We ran DFT-r2SCAN on Zr replacing Nb (Zr_Nb) in trigonal N6 Nb1 Ti5 (space group P-3m1) (1 in 4) and found that its a-axis length is 3.017 Å, its unit-cell edge length c is 14.89 Å, its doped-site bond distance d_avg, averaged over the 6 nearest neighbours is 2.230 Å and its ΔV/V (per-atom volumes) is 0.585 %. We ran DFT-PBEsol on monoclinic Nb3 P4 Ta1 (space group Cm) and found that its volume per atom is 15.5 Å^3/atom. When the orthorhombic Al3 As2 Sb1 (100) surface (space group Imm2) (8.3 Å film) is calculated with PBEsol+D3(BJ), the ionisation energy is 5.10 eV. When the orthorhombic Co1 Fe3 (010) surface (space group Cmmm) (4.0 Å film) is calculated with DFT (LDA) (remark: doubtful: it includes the strain energy of another functional's geometry), the E_surf is 2.82 J m-2. When the trigonal Ga2 N1 P1 (11-20) surface (space group P3m1) (5.3 Å film) is calculated with PET-MAD-S 1.6 (machine-learned potential), the E_surf is 0.68 J m-2. When CdIn3 (space group P63/mmc) is calculated with PET-OMat-S (machine-learned potential), the volume per atom is 26.6 Å^3/atom. When triclinic Br2 Cl6 Hf1 Zr1 (space group P1) is calculated with DFT (LDA) (remark: doubtful), the directional harmonic mean hole mass ⟨1/mh*⟩⁻¹ is 1.946 m₀. When a (11-20)-oriented surface of gray antimony (Sb) (6.5 Å film) is calculated with DFT-PBEsol, the EA is 4.46 eV. When Hg replacing Al (Hg_Al) in rhombohedral BiAlO3 (1 in 8) is calculated with DFT-PBE (remark: doubtful: it includes the strain energy of another functional's geometry), the ΔE_sub is 9.21 eV. We ran DFT-PBEsol on monoclinic Ge1 Si3 Ta1 Ti1 (space group C2) and found that its enthalpy of formation is -0.55 eV atom⁻¹. When the orthorhombic Ge1 Pd2 Si1 (100) surface (space group Pmn2_1) (3.5 Å film) is calculated with DFT-PBE (remark: doubtful: it includes the strain energy of another functional's geometry), the E_surf is 1.24 J m-2. We ran DFT-PBEsol on a neutral Li vacancy (next to 4 Ga, 4 Li and 6 Rh) in Li2RhGa (space group I-4m2) (under -3% of biaxial strain in the (001) plane, 32-atom cell, from the pure elements) (remark: doubtful) and found that its E_f is 1.11 eV. We ran DFT-PBE on F replacing O (F_O) (site 1 of 3) in a sheet of As1 O4 P1 (1 in 16) (remark: doubtful) and found that its b is 7.931 Å. We ran DFT (LDA) on a sheet of Mo2TeSSe2 and found that its electron effective mass is 0.48 m₀. When Ba3Al2Si2 (space group Immm) is calculated with MACE-MPA-0 (machine-learned potential), the enthalpy of formation is -0.37 eV atom⁻¹. We ran DFT (LDA) on a sheet of 1T-VS2 (2 layers) and found that its density of electronic states g(E) within roughly 0.2 eV on either side of the Fermi level is 0.647 states/eV per atom. When the (100) surface of rutile VO2 (space group P42/mnm) (11.3 Å film) is calculated with DFT-r2SCAN (remark: doubtful: it includes the strain energy of another functional's geometry), the E_surf is 0.73 J m-2. We ran DFT-PBE on a neutral Se-on-Bi antisite in Bi2O2Se (space group I4/mmm) (25-atom cell, from the pure elements) and found that its E_f is 2.79 eV. We ran PET-MAD-S 1.6+D3(BJ) (machine-learned potential) on monoclinic I4 S3 Sb4 Se1 (space group Pm) and found that its compression modulus is 21 GPa. When a neutral O vacancy (next to 1 Ti) in tetragonal BaTiO3 (space group P4mm) (30-atom cell) is calculated with DFT-r2SCAN (remark: doubtful), the net μ_spin per cell is 1.958 Bohr magnetons. When the B11 ZrAg (110) surface (space group P4/nmm) (9.7 Å film) is calculated with DFT (LDA), the vacuum work function is 4.43 eV. We ran PET-OMAD-S (machine-learned potential) on a neutral Ga antisite on the Sb site (Ga_Sb) (site 1 of 2) in rhombohedral Ga2 P1 Sb1 (space group R3m) (32-atom cell, from the pure elements) and found that its E_f is 0.86 eV. We ran DFT-r2SCAN on a neutral Kr interstitial (Kr_i) in orthorhombic O2 Zr1 (space group Ccce) (under +2% of biaxial strain in the (110) plane, 24-atom cell, Zr-rich) (remark: doubtful: it includes the strain energy of another functional's geometry) and found that its E_f is 9.08 eV. When the orthorhombic Cd2 S1 Se1 (100) surface (space group Pmn2_1) (8.6 Å film) is calculated with revTPSS (remark: doubtful: it includes the strain energy of another functional's geometry), the E_surf is 0.30 J m-2.